## triclinic Zr2Ag3F14 (space group No. 2)
DFT (r2SCAN) results
mean on-site interatomic force constant (IFC) for Ag: 211 N/m
mean on-site interatomic force constant (IFC) for Zr: 430 N/m
mean on-site interatomic force constant (IFC) for F: 114 N/m

## Al5C3N (space group P63mc)
DFT (r2SCAN) results
second-order elastic constant C11: 354 GPa
second-order elastic constant C12: 120 GPa
second-order elastic constant C13: 61.4 GPa
second-order elastic constant C33: 394 GPa
second-order elastic constant C44: 111 GPa

## BaGd2PdO5 (space group P4/mbm), at 300 K
DFT (r2SCAN) results
percentage ratio of third-order to harmonic forces under classical thermal sampling: 15
four-phonon scattering as a percentage of all scattering of heat-carrying phonons: 9
wave-like tunneling share of κ_L in percent: 14

## rhombohedral LaSrON (space group No. 160), at 600 K
DFT (r2SCAN) results
ω at 50% κ_ph accumulation (100 nm grains): 87 1/cm
ω at 90% κ_ph accumulation (100 nm grains): 202 1/cm

## cubic SiAs4Se8 (space group No. 216)
r2SCAN+rVV10 and r2SCAN results
electron Fröhlich coupling constant: 0.474
E_b (electron polaron): 10 meV
electron effective mass including polaronic renormalisation: 0.23 mₑ
hole Fröhlich coupling constant: 0.809
h⁺ polaron binding energy: 18 meV
h⁺ polaron eff. mass: 0.67 mₑ

## Cd4ZnO5 (space group I4)
HSE06 + spin-orbit coupling results
thermopower S (undoped, a direction, 600 K): -618 μV K⁻¹
thermopower S (undoped, a direction, 900 K): -396 μV K⁻¹
Seebeck tensor component S_cc at 600 K without doping: -572 μV K⁻¹
Seebeck tensor component S_cc at 900 K without doping: -338 μV K⁻¹

## tetragonal PtSe (space group No. 131), n-type conduction
HSE06 + spin-orbit coupling results
Seebeck coefficient α for a doping density of 1e+18/cm³ at room temperature: -464 μV K⁻¹
Seebeck coefficient α for a doping density of 1e+19/cm³ at room temperature: -270 μV K⁻¹
Seebeck coefficient α for a doping density of 1e+20/cm³ at room temperature: -104 μV K⁻¹
Seebeck coefficient α for a doping density of 1e+21/cm³ at room temperature: -41 μV K⁻¹

## rhombohedral CaZrB2O6 (space group No. 148)
DFT (r2SCAN) results
calculated band-gap energy: 5.0 eV

## cubic Tl2B12H12 (space group No. 202)
DFT (r2SCAN) results
calculated minimum vertical gap between the valence and conduction bands: 5.21 eV
calculated band gap including spin-orbit coupling: 4.15 eV

## monoclinic Au2Ba4AsP (space group No. 10), at 300 K
r2SCAN+rVV10 results
κ_ph ∥ a: 1.2 W/m-K
lattice thermal conductivity κ_l in the b direction: 1.4 W/m-K
lattice thermal conductivity along [001]: 1.4 W/m-K

## Heusler ScNi2Sn (space group Fm-3m), Ni 2p core level, reference: NiAl, in space group 221
DFT (r2SCAN) results
electron binding energy with the Fermi level taken as zero: 852.28 eV
core-level shift: -0.52 eV
core-level shift excluding final-state screening: -0.37 eV
final-state contribution to the CLS: -0.15 eV

## orthorhombic NbNaKOF5 (space group No. 33)
DFT (r2SCAN) results
second-order elastic constant C11: 45.1 GPa
second-order elastic constant C12: 27.1 GPa
second-order elastic constant C13: 10.5 GPa
second-order elastic constant C22: 48.3 GPa
second-order elastic constant C23: 19.9 GPa
second-order elastic constant C33: 64.2 GPa

## MnHfF6 (space group R-3), at 300 K
r2SCAN+U results
ω at 50% κ_ph accumulation (100 nm grains): 57 1/cm
ω at 90% κ_ph accumulation (100 nm grains): 215 1/cm

## Ga2Si2O7 (space group P21/c), electrons
r2SCAN + spin-orbit coupling results
Seebeck coefficient α for a doping density of 1e+18/cm³ at room temperature: -378 μV K⁻¹
Seebeck coefficient α for a doping density of 1e+19/cm³ at room temperature: -189 μV K⁻¹
Seebeck coefficient α for a doping density of 1e+20/cm³ at room temperature: -56 μV K⁻¹

## tetragonal AlMnFe2 (space group No. 107)
DFT (PBEsol) results
electrical resistivity along the a axis at room temperature: 160 uOhm cm
ρ_c(300 K): 290 uOhm cm

## tetragonal WSc2O6 (space group No. 136), at 300 K
DFT (r2SCAN) results
percentage ratio of third-order to harmonic forces under classical thermal sampling: 15
four-phonon scattering as a percentage of all scattering of heat-carrying phonons: 7
wave-like tunneling share of κ_L in percent: 6